[r2SCAN+rVV10] Au₅Ga₄Sb₃ [R3̄m]: average 700–1350 nm optical absorption per particle volume for a small spherical nanoparticle in water = 2.0 μm² per μm³, average 400–700 nm optical absorption per particle volume for a small spherical nanoparticle in water = 10.4 μm² per μm³
[r²SCAN] RbPtTe [P6₃/mmc]: crystal density = 7.07 g/cm3, energy above the convex hull of competing phases = 140 meV atom⁻¹, E_coh = 3.56 eV/atom, total density of states (TDOS) at EF = 0.68 per eV per atom
[r²SCAN] KAuSe [Cmcm]: static relative permittivity = 8.8
[r²SCAN] SrAg₂GeSe₄ [I222]: calculated VBM–CBM gap = 0.34 eV
[r2SCAN+rVV10] In₆Te₂Se₇ [Cm]: electron effective mass = 0.13 m_e
[a fit to the RPA's screening (on r2SCAN's bands)] chalcopyrite lithium indium ditelluride: range-separation parameter of the model dielectric function = 1.10 Å⁻¹
[r²SCAN] CsBF₄ (cesium fluoborate) [P4/nbm]: E_f = -3.23 eV/atom; vs experiment: CsBF4 (Pnma): formation enthalpy -1887.8 kJ/mol, or -3.261 eV/atom (298 K)
[HSE06, on the structure from r2SCAN, of the electrons alone, at long wavelengths] ZrSnO3 [R3m]: HSE06-calculated refractive-index anisotropy Δn = 0.090, HSE06 refractive index = 2.240
[r2SCAN, static, by perturbation theory] AgNbCl₆ [C2]: static powder d_eff = 34.64 pm/V, maximum static SHG coefficient for parallel polarizations = 58.72 pm/V
[r2SCAN+rVV10] rock-salt holmium monoantimonide (remark: 4f moments left out): net magnetization = 0.00 μ_B/atom
[r2SCAN+rVV10] LiAgMgTe₂ [Pmc2₁]: net magnetization = 0.00 μ_B/atom
[HSE06 with spin-orbit coupling] HC(NH₂)₂SnBr₃ [Amm2]: fraction of the CBM spin texture along a single axis (HSE06) = 99 %, CB-edge spin splitting Δc from HSE06 = 75 meV, CBM split-off energy calculated with HSE06 = 0.496 eV, HSE06+SOC band gap = 1.01 eV, HSE06 share of the spin texture along one axis near the VBM = 64 %, VBM spin splitting (HSE06) = 19 meV